Si(110) slab with H atoms on the remaining surface sites, band of the P-H stretch of PH2 bonded to Ge (2 modes per cell) at the reacting site after the step PH3(g) → PH2* + H* (at two bonded surface atoms (bare Ge and bare Ge)), supercell cross-section 1.3 nm²
functional: r2SCAN+rVV10
remark: not checked against measurements; the product may have lower forms
integrated IR absorption intensity per cell, polarised along the surface normal: 0.4 km/mol

Q³ α-cristobalite SiO₂(101) surface (4.9 SiOH nm⁻²), band of the O-H stretch of OH bonded to C and Hf (one mode per cell) at the reacting site after the step O-HfCl3* + glycol → O-HfCl2(OCH2CH2OH)* + HCl (earlier: HfCl4 binds at O-H and loses Cl as HCl), supercell cross-section 1.6 nm²
functional: r2SCAN+rVV10
remark: not checked against measurements; the product may have lower forms
integrated IR absorption intensity per cell, polarised along the surface normal: 41 km/mol

β-Si₃N₄(0001) with 6.0 OH/nm² and 6.0 NH/nm², band of the bend of NH bonded to two Si (mixed with the torsion of OH bonded to Si; the lower in wavenumber of 2 such; one mode per cell) at the reacting site before the step O-H* + Hf(NMe2)4 → O-Hf(NMe2)3* + HNMe2, supercell cross-section 1.5 nm²
functional: PBEsol
remark: not checked against measurements
integrated IR absorption intensity per cell, polarised along the surface normal: 6.0 km/mol